Simulation summary

With GGA-PBEsol, we obtain for a random distribution of Si on the Al sublattice of AlRh [Pm-3m] (12% of Al sites, equivalent to 6.1 per 100 total lattice sites) a minimum interatomic distance r_min for Si-Si pairs of 3.00 Å, a closest Si···Al contact of 2.94 Å, a closest Si···Rh contact of 2.48 Å, a minimum interatomic distance r_min for Al-Al pairs of 2.92 Å, a closest Al···Rh contact of 2.52 Å and a minimum interatomic distance r_min for Rh-Rh pairs of 2.77 Å.